DFT results

When gaseous IrH2F (name: fluorodihydridoiridium) is calculated with ωB97M-V//ωB97X-D3(BJ), the singlet–triplet electronic energy gap (ET − ES) is 0.27 eV.
When gaseous Y(MeCp)2⁻ (singlet, anion of: bis(methylcyclopentadienyl)yttrium) is calculated with ωB97M-V//ωB97X-D3(BJ) (remark: spin-contaminated), the singlet–triplet electronic energy gap (ET − ES) is 0.23 eV.